DFT results

We ran VASP (PBE) on P in the Si(001) surface at a strain of +2% and H chemical potential Δμ = −0.57 eV and found that its surface energy (E_surf) is 0.836 J/m², its chemical potential Δμ at clearing is -0.959 eV and its distance in μ from phase coexistence is 0.39 eV.